## CuMgSbSe3 (space group P21/m, #11)
r²SCAN results
Cu–Se nearest-neighbor distance: 2.38 angstrom
Mg–Se nearest-neighbor distance: 2.56 angstrom
Sb–Se nearest-neighbor distance: 2.68 angstrom

## low-temperature monoclinic BaBiO3 (space group P21/c)
r²SCAN results
Bi–O nearest-neighbor distance: 2.13 angstrom
Ba–O nearest-neighbor distance: 2.70 angstrom